Zr-Au-In compound Zr4AuIn3 (P4/mmm) / r2SCAN+rVV10 / bulk modulus K 111 GPa
zirconium aluminum antimonide (Zr10Al3Sb3) (P-62m), (10-12) face / r²SCAN / γ_surf 1.6 J m-2
iron aluminum silicide (Fe5AlSi4) (P4/mmm) / r²SCAN / bulk modulus K 258 GPa
NbI2Br2 (Immm) / r2SCAN+rVV10 / lattice thermal conductivity along the a axis at 300 K from the Boltzmann transport equation with r2SCAN 2.62 W/(m·K) / b-axis κl at T = 300 K obtained by solving the BTE with the r²SCAN functional 0.66 W/(m·K) / c-axis phonon thermal conductivity κph at T = 300 K (Boltzmann transport equation, r²SCAN meta-GGA) 0.48 W/(m·K) / Λ at κ_cum/κL = 0.5 (r2SCAN phonon BTE, 300 K) 12.3 nm / Tr(κL)/3 of the isotopically pure material at 300 K (BTE, r2SCAN functional) 1.26 W/(m·K) / four-phonon (4ph) share of scattering among the phonons responsible for heat transport at 300 K from the Peierls–Boltzmann equation in r2SCAN 21.5 %
Y-In-Sn compound YIn2Sn (P4/mmm) / GGA-PBEsol / formation energy -0.5 eV per atom
ordered Mg0.75Cd0.25O (Cmmm) / AMSET (on r2SCAN's bands) / electron mobility (μe) in the PD 182.1 cm²/(V s) / mobility μp of holes in the photodiode material 20.7 cm²/(V s)
CaAg2Te2 (P-3m1) / r²SCAN / volume per atom 28 Å³ per atom
platinum boride (Pt5B2) (C2/c) / r²SCAN / intermediate-to-maximum principal plasma frequency ratio 0.94 / solar absorptance αs (flat surface) 41 % / visible light transmittance of a film 10 nm thick 30 % / −ε′/ε″ (633 nm) 0.141 / power reflection coefficient at 633 nm 54 % / difference in reflectivity between polarization directions at a wavelength of 633 nm 9 points